beta-NaFeO2-type ZnGeN2 (temperature: 300) was studied in HSE, where its κph at 300 K along the most thermally conductive direction, from the BTE at the HSE06 level equals 68.18 W m⁻¹ K⁻¹, its mean phonon thermal conductivity κph at 300 K for isotopically pure material (Boltzmann transport, HSE06) equals 69.74 W m⁻¹ K⁻¹, its four-phonon scattering fraction for heat-carrying phonons at 300 K (BTE, HSE06) equals 3.5 %, its κ-weighted median phonon MFP (HSE06, BTE, 300 K) equals 465.7 nm, its 300 K lattice thermal conductivity (LTC) along a from the Peierls–Boltzmann equation using HSE06 equals 62.75 W m⁻¹ K⁻¹ and its HSE06 phonon thermal conductivity in the b direction at 300 K from Boltzmann transport theory equals 63.32 W m⁻¹ K⁻¹.

Ta4As3 [C2/m, #12] was studied in r²SCAN+rVV10, from the optical spectrum, where its ħω_p (Drude) equals 2.59 eV.

As2Te [P-3m1, #164] was studied in optB86b-vdW, where its calculated density equals 6.18 g/cm^3, its E_hull (compound itself excluded from the hull) equals 32 meV/atom and its density of states at the Fermi energy equals 0.07 per eV per atom.

rocksalt ZrC was studied in GGA-PBEsol, where its calculated density equals 6.74 g/cm^3, its E_hull (compound itself excluded from the hull) equals -57 meV/atom and its density of states at the Fermi energy equals 0.15 per eV per atom. As measured, it has a density of 6.7 g/cm³ (theoretical density).

Within HSE, InO3H3 [R-3, #148] (carriers: electrons) is found to have a minimum vertical separation between the two lowest conduction bands near the CBM (HSE06, up to 5 eV) of 4.29 eV.

Within LDA, the (1 1 0) surface of ZnPd2 [I4/mmm, #139] is found to have a surface formation energy of 1.9 J/m2.

Within r²SCAN, BeZn3Te4 [P-43m, #215] (temperature: 300) is found to have a lattice thermal conductivity along [001] at 300 K obtained by solving the BTE with r2SCAN force constants of 15.35 W m⁻¹ K⁻¹ and an increase in κL from natural abundance to isotopically pure at 300 K in r2SCAN of 5.6 %.

In2SrS4 [Fddd, #70] was studied in r²SCAN with the gap of HSE06, with independent particles, where its extinction coefficient k of the film at 193 nm equals 1.38 and its n_film(193 nm) equals 2.71.

Within r²SCAN, Tc2WNb [Fm-3m, #225] is found to have a shear elastic modulus of 127 GPa and a modulus of elasticity in tension of 333 GPa.

Within HSE, Mg3Y3N5 [P63/mmc, #194] is found to have a calculated band gap of 1.9 eV.

Within r²SCAN+rVV10, the (1 1 2) surface of ZnSiAs2 [P-4m2, #115] is found to have a surface formation energy of 0.8 J/m2.

NaSi3As3 [Cmc21, #36] was studied in r²SCAN+rVV10, where its net magnetization equals 0.0 Bohr magnetons per atom.

Within Boltzmann equation in r²SCAN, BeZnTe2 [P-4m2, #115] (temperature: 300, grain: 20) is found to have a r2SCAN BTE lattice thermal conductivity at 300 K, averaged over x, y and z of 20.09 W m⁻¹ K⁻¹, a r2SCAN BTE phonon thermal conductivity κph in the direction of poorest heat conduction at 300 K of 17.68 W m⁻¹ K⁻¹, a ratio of maximum to minimum directional lattice thermal conductivity at 300 K from the Boltzmann transport equation with the r2SCAN functional of 1.20, a mean fractional phonon linewidth at T = 300 K from r²SCAN Boltzmann transport calculations of 0.53 %, a coherence fraction κC/(κP + κC) at 300 K from r2SCAN BTE calculations of 0.20 % and an average lattice thermal conductivity at 300 K for a grain size of 20 nm (r2SCAN) of 4 W m⁻¹ K⁻¹.

LuVB2O6 [R-3, #148] (temperature: 300, grain: 50, mass of: Lu, mass: 88.9) was studied in Boltzmann equation in PET-OMat, on a structure that the potential relaxed and DFT didn't, with Lu's mass set to 88.9 (remark: without scattering by spins), where its lattice thermal conductivity along the b axis at 300 K from the Boltzmann transport equation using a machine-learning potential with the atomic mass of one element changed equals 10.89 W m⁻¹ K⁻¹, its phonon thermal conductivity in the c direction at 300 K from the Boltzmann transport equation using a machine-learned interatomic potential, with one element's mass altered equals 10.17 W m⁻¹ K⁻¹ and its mean LTC at 300 K and 50 nm grain size from BTE calculations with a machine-learned force field after changing the mass of one element equals 5.98 W m⁻¹ K⁻¹.

Within r²SCAN+rVV10, Be2SiTe4 [I-42m] (temperature: 300) is found to have a largest eigenvalue of κ_lat (r2SCAN, phonon BTE, T = 300 K) of 4.20 W m⁻¹ K⁻¹, an average lattice thermal conductivity κL at 300 K without isotope scattering (Boltzmann transport equation, r2SCAN) of 3.22 W m⁻¹ K⁻¹, a four-phonon (4ph) share of scattering among the phonons responsible for heat transport at 300 K from the Peierls–Boltzmann equation in r2SCAN of 7.4 %, a mean free path above which phonons carry half of the heat at 300 K (Boltzmann transport, r²SCAN) of 20.8 nm, a κ_lat along the a axis at 300 K from the phonon Boltzmann equation in r2SCAN of 4.20 W m⁻¹ K⁻¹ and a lattice thermal conductivity along the b axis at 300 K (BTE, r2SCAN) of 4.20 W m⁻¹ K⁻¹.

GaAl3N4 [P-43m] (temperature: 300, grain: 20) was studied in Boltzmann equation in PET-MAD, on a structure that the potential relaxed and DFT didn't, where its orientationally averaged κph at T = 300 K from the BTE with MLIP force constants equals 119.57 W m⁻¹ K⁻¹, its phonon thermal conductivity in the direction of highest conductivity at 300 K from Boltzmann transport calculations with an ML potential equals 119.57 W m⁻¹ K⁻¹, its κL along the lowest-κ direction at 300 K (MLIP, BTE) equals 119.57 W m⁻¹ K⁻¹, its κph anisotropy ratio (max/min, 300 K, MLFF + BTE) equals 1.00, its MLIP-BTE average κ_lat at 300 K with no isotope scattering equals 125.31 W m⁻¹ K⁻¹ and its average phonon linewidth-to-frequency ratio at 300 K from the Boltzmann transport equation with a machine-learned interatomic potential equals 0.25 %.

Within HSE, O3-ScNaO2 is found to have an enthalpy of formation of -3.0 eV/atom.

Within r²SCAN, ZrSc3N4 [Pm-3m, #221] is found to have an enthalpy of formation of -2.2 eV/atom.

The (3 1 2) surface of Ta4HfAs5 [I41, #80] was studied in r²SCAN+rVV10, where its surface formation energy equals 2.1 J/m2.

Within DD-r²SCANH with spin-orbit coupling, Al2Zn3Si7Se4 [P-4m2, #115] is found to have a calculated band gap of 1.1 eV.

Within r²SCAN+rVV10, SnGeS2 [Cmcm, #63] is found to have a net magnetization of 0.0 Bohr magnetons per atom.

Within r²SCAN+U, Ta3TiCu3O11 [Cc, #9] is found to have a shear elastic modulus of 70 GPa and a modulus of elasticity in tension of 189 GPa.

WB6C6N6 [R-3, #148] was studied in r²SCAN, where its calculated density equals 3.82 g/cm^3, its E_hull (compound itself excluded from the hull) equals 372 meV/atom, its cohesive energy equals 6.81 eV/atom and its density of states at the Fermi energy equals 0.11 per eV per atom.

InTb2Ge2 [P4/mbm, #127] was studied in isotropic Eliashberg theory in r²SCAN, where its isotropic Eliashberg Tc equals 1.7 K.